Formula & Space group & System & Theory & Remark & Result \\
\hline
Ru$_{3}$Se$_{4}$ & R-3m, No. 166 & - & rev-vdW-DF2 & - & density of states N(E) averaged over approximately E$_{F}$ ± 0.2 eV 1.172 states/eV per atom \\
Sc2FeCo & P4/mmm & - & LDA & - & calculated band gap E$_{g}$ 0.00 eV \\
GdAuOSe & P4/nmm & - & PBEsol & - & minimum optical phonon frequency ω$_{min}$ at the Γ point (imaginary modes negative) -70.53 cm-1 \\
Co$_{7}$V & P-6m2, No. 187 & - & r²SCAN & doubtful & elastic modulus C$_{13}$ 117.3 GPa; elastic modulus C$_{33}$ 385.1 GPa; elastic modulus C$_{44}$ 94.66 GPa; largest single-site spin moment (m$_{max}$) 1.886 μ_B; VRH Poisson's ratio 0.307; aggregate compressional wave velocity V$_{P}$ 6.179 km/s \\
Ga$_{3}$InS$_{4}$ & R3m, No. 160 & 2 GPa & MS0 & - & electron effective mass m* 0.56 m_0 \\
C$_{6}$H$_{2}$Cl$_{2}$O$_{4}$ & P2$_{1}$/c, No. 14 & 3 GPa & r²SCAN & - & electron effective mass m* 2.69 m_0 \\
Al$_{3}$Bi$_{2}$In$_{4}$P$_{5}$ & R3m, No. 160 & - & GFN1-xTB (tight binding) & doubtful: it relaxed to a cell whose proportions differ from the given one's by over 8% & mean atomic volume 21.4 Å3/atom \\
Cd$_{2}$Pb$_{2}$S$_{3}$Se & P4/mmm, No. 123 & - & MACE-MPA-0 (machine-learned potential) & - & E$_{form}$ -0.46 eV/atom \\